Computed values

| Formula | Symmetry | Theory | Birefringence Δn | n |
|---|---|---|---|---|
| Nb3LiO8 | C2/c | HSE06, of the electrons alone, at long wavelengths | 0.143 | 2.184 |
| V2TiO7 | Pa-3 | r2SCAN+U, of the electrons alone, at long wavelengths | 0.000 | 2.173 |